DFT results

- bare monoclinic ZrO2(-111), surface Zr atom (bonded to 6 O, and to N of the adsorbate; 0.8 Å below the adsorbate-free surface's top heavy atom; one of 2 alike) beside intact adsorbed SiH2(NHtBu)2, coverage 0.75 per nm²: r2SCAN+rVV10 d_min(Zr–O) 2.03 Å, longest Zr–O bond length 2.39 Å, interatomic distance of the Zr-N bond (substrate to adsorbate) 2.53 Å